Calculated properties

Pca2_1 ZrO2:(La,Ge) with 6.25% La and 3.12% Ge on the cation sublattice and 1.56% charge-compensating V_O on the O sublattice, zero pressure, single Zr29La2GeO63 SQS realization, uniform (no nucleation or domain walls) switching via Pbcm with through-plane O displacement past the cations by DFT-r2SCAN (remark: not checked against measurements) -> barrier height for polarization switching 138.7 meV per formula unit, energy of the switched state relative to the initial state, with the dopant sites unchanged 13.7 meV per formula unit, half of the polarisation reversal 2P_s along the c-axis 73.8 μC/cm2
magnesium-doped Hf0.5Zr0.5O2 in the polar Pca2_1 phase, Mg on 3.12% of cation sites with compensating V_O on 1.56% of O sites, (111) film, +1% biaxial strain, Zr16Hf15MgO63 SQS cell, homogeneous polarization switching with polar and spacer layers interchanged by DFT-PBEsol (remark: not checked against measurements; the band's highest image may be no saddle; another path to the same state is lower) -> barrier height for polarization switching 75.7 meV per formula unit
layer-ordered wurtzite AlN with Y on 8.33% of cation sites, all in every second (0001) cation layer, mechanically free, Al44Y4N48 cell, lowest of the unconstrained pathways found for reversing the polarization of 48 formula units by r2SCAN+rVV10 (remark: not checked against measurements) -> barrier height for polarization switching 82.4 meV per formula unit
polar orthorhombic (Pca21) Hf0.5Zr0.5O2 with Y on 6.25% of the cation sites and compensating vacancies on 1.56% of the O sites, (111) film at -3% biaxial strain, one quasi-random Hf15Zr15Y2O63 cell, uniform polarization reversal with oxygen crossing the cation planes, through Pbcm by DFT-PBEsol (remark: not checked against measurements) -> barrier height for polarization switching 127.8 meV per formula unit, energy of the switched state relative to the initial state, with the dopant sites unchanged 12.3 meV per formula unit, half of the polarisation reversal 2P_s along the c-axis 66.2 μC/cm2
wurtzite AlN with Ca on 16.7% of the cation sites and Hf on 16.7% of the cation sites, stress-free, one quasi-random Al32Ca8Hf8N48 cell, lowest unconstrained path found for polarization reversal in 48 formula units by DFT-r2SCAN (remark: not checked against measurements) -> barrier height for polarization switching 36.7 meV per formula unit
HfO2, polar orthorhombic phase (Pca21), 0% biaxially strained (011) film, homogeneous polarization reversal by polar/spacer layer interchange by HSE06 on r2SCAN+rVV10 geometries (remark: not checked against measurements) -> barrier height for polarization switching 81.4 meV per formula unit
ZrO2 in the polar orthorhombic Pca2_1 structure doped with Sn at 3.12% of cation sites and containing uncompensated O vacancies at 1.56% of O sites, zero pressure, single Zr31SnO63 SQS realization, uniform (no nucleation or domain walls) switching via Pbcm with through-plane O displacement past the cations by HSE06 on r2SCAN+rVV10 geometries (remark: not checked against measurements) -> barrier height for polarization switching 154.3 meV per formula unit
B-doped wurtzite Al0.75Sc0.25N with B on 2.08% of cation sites, stress-free, one Al35Sc12BN48 SQS, most favourable unconstrained ferroelectric reversal path identified in a cell of 48 f.u. by DFT-PBEsol (remark: not checked against measurements) -> barrier height for polarization switching 64.2 meV per formula unit
Zr-doped polar orthorhombic HfO2 (Pca2₁) with Zr on 50% of cation sites, stress-free, one Hf16Zr16O64 SQS, most favourable unconstrained ferroelectric reversal path identified in a cell of 32 f.u. by HSE06 on r2SCAN+rVV10 geometries (remark: not checked against measurements) -> barrier height for polarization switching 68.1 meV per formula unit
calcium-doped HfO2 in the polar Pca2_1 phase, Ca on 3.12% of cation sites with compensating V_O on 1.56% of O sites, biaxially strained (+3%) (111) film, single Hf31CaO63 SQS, coherent polarization reversal through the tetragonal structure by r2SCAN+rVV10 (remark: not checked against measurements; the tetragonal structure is no minimum here, so the path may pass by others) -> barrier height for polarization switching 32.9 meV per formula unit, energy of the switched state relative to the initial state, with the dopant sites unchanged 6.6 meV per formula unit, half of the polarisation reversal 2P_s along the c-axis 39.4 μC/cm2, out-of-plane Ps 22.1 μC/cm2
Sc-doped wurtzite GaN with Sc on 37.5% of cation sites, fully relaxed, one Ga30Sc18N48 SQS, uniform switching through the layered hexagonal (P6_3/mmc) structure by DFT-PBEsol (remark: not checked against measurements) -> barrier height for polarization switching 148.9 meV per formula unit, energy of the switched state relative to the initial state, with the dopant sites unchanged -0.7 meV per formula unit
polar orthorhombic (Pca21) HfO2 with N on 3.12% of the anion sites and compensating vacancies on 1.56% of the O sites, unclamped Hf32O61N2 supercell, homogeneous polarization inversion that interconverts the polar and nonpolar layers by DFT-r2SCAN (remark: not checked against measurements; another path to the same state is lower) -> barrier height for polarization switching 87.5 meV per formula unit